DFT results

According to r2SCAN + T-matrix and Boltzmann transport, a substitutional F impurity at the Te site (FTe) in sphalerite ZnTe (q = +1, F relaxed off-site, no electron–phonon scattering) (remark: this method missed its lab check on dopants that give free carriers; the defect's scattering is probably a little low) has a defect density threshold for 10% suppression of κ<sub>ph</sub> at T = 300 K of 3.8e+18 per cm³ and a defect density threshold for 50% suppression of κ<sub>ph</sub> at T = 300 K of 5.1e+19 per cm³.